DFT results

Task: estimate the HSE06 hybrid DFT result for Cs2PoI6 in Fm-3m (+4.5% biaxial strain in the (110) plane).
Answer: calculated band gap 2.32 eV